First-principles data

Calculations on CsAg3Br6 (cesium silver bromide) [P1] with r2SCAN+rVV10 yield a ΔEf of -0.68 eV atom⁻¹.